Simulation summary

[r2SCAN+rVV10] NaK3Cs2I6 [#12]: volume per atom = 45.9 Å³/atom
[r2SCAN] Pd9MgY2 [#123]: volume per atom = 16.5 Å³/atom
[r2SCAN] Sn2Ga2La3 [#71]: volume per atom = 28.6 Å³/atom
[r2SCAN+rVV10] PaLiNa2Se4 [#10]: volume per atom = 24.2 Å³/atom
[r2SCAN+rVV10] C19H13BF2N2O2 [Cc]: volume per atom = 9.7 Å³/atom
[r2SCAN] IrP2 [P21/c]: volume per atom = 15.3 Å³/atom
[r2SCAN] Au2BaGe2 [#139]: volume per atom = 22.9 Å³/atom
[r2SCAN+rVV10] C14H18N2OS [P-1]: volume per atom = 8.9 Å³/atom
[r2SCAN+rVV10] MnCd3Se4 [#215]: volume per atom = 27.5 Å³/atom
[r2SCAN] Li2Ba2RuO6 [C2/m]: volume per atom = 12.7 Å³/atom
[r2SCAN] Cs3K2IrO6 [C2/m]: volume per atom = 19.5 Å³/atom
[r2SCAN] AlYS3 [#62]: volume per atom = 19.2 Å³/atom